We ran r2SCAN meta-GGA on Ni2CoTa (space group No. 40) and found that its energy of formation is -0.27 eV/atom.

We ran r²SCAN+rVV10 on AgGeIO6 (space group No. 149) and found that its energy of formation is -0.79 eV/atom.

When Nb2Hf3B6 (space group No. 65) is calculated with r2SCAN meta-GGA, the energy of formation is -0.89 eV/atom.

We ran r²SCAN+rVV10 on InZn2AgS4 (space group No. 82) and found that its energy of formation is -0.75 eV/atom.

We ran DFT (PBE) on Ru2BaP2 (space group No. 139) and found that its energy of formation is -0.96 eV/atom.

We ran r2SCAN meta-GGA on Pd2Sr3As3 (space group No. 63) and found that its energy of formation is -1.11 eV/atom.

When CsBaBiF6 (space group Cmcm) is calculated with r2SCAN meta-GGA, the energy of formation is -3.19 eV/atom.

When Ta3LiN4 (space group No. 221) is calculated with r2SCAN meta-GGA, the energy of formation is -1.22 eV/atom.

We ran DFT (PBE) on Ni3Th2 (space group No. 63) and found that its energy of formation is -0.45 eV/atom.

We ran r2SCAN meta-GGA on Cs3Cd2Cl7 (space group I4/mmm) and found that its energy of formation is -1.88 eV/atom.

When Pt3K (space group No. 221) (spin polarization neglected) is calculated with r²SCAN+rVV10, the energy of formation is 0.38 eV/atom.

We ran r²SCAN+rVV10 on ZnSe (space group No. 164) and found that its energy of formation is -0.70 eV/atom. Experimentally, ZnSe (F-43m) has a formation enthalpy of -163 kJ/mol, or -0.8447 eV/atom (298 K).

We ran DFT (PBEsol) on NaVN2 (space group I-42d) and found that its energy of formation is -0.78 eV/atom.

We ran r2SCAN meta-GGA on PtIrSi3 (space group No. 62) and found that its energy of formation is -0.53 eV/atom.

We ran r²SCAN+rVV10 on LiPO3 (space group Ama2) and found that its energy of formation is -2.46 eV/atom. As measured, LiPO3 (monoclinic, P2/c) has a formation enthalpy of -1254.8 kJ/mol (298 K).

When SrB4O7 (space group No. 31) is calculated with r2SCAN meta-GGA, the energy of formation is -2.82 eV/atom. When SrB4O7 (Pmn21) is measured, the formation enthalpy is -3332.6 kJ/mol (orthorhombic, 298 K).

When Ga2PtIrBa2 (space group No. 99) is calculated with r²SCAN+rVV10, the energy of formation is -0.62 eV/atom.

When SnIrTh (space group No. 189) is calculated with r2SCAN meta-GGA, the energy of formation is -0.97 eV/atom.

When Ca2PBr (space group No. 141) is calculated with r2SCAN meta-GGA, the energy of formation is -1.78 eV/atom.

We ran DFT (PBEsol) on L12 ZnPt3 and found that its energy of formation is -0.32 eV/atom.

When GaBeCuCl6 (space group No. 9) is calculated with r2SCAN meta-GGA, the energy of formation is -1.26 eV/atom.

We ran r2SCAN meta-GGA on LaIrIn (space group P-62m) and found that its energy of formation is -0.77 eV/atom.

We ran r²SCAN+rVV10 on Zr2CsTeS3 (space group No. 139) and found that its energy of formation is -1.60 eV/atom.

When IrB3S3 (space group No. 8) is calculated with r2SCAN meta-GGA, the energy of formation is -0.37 eV/atom.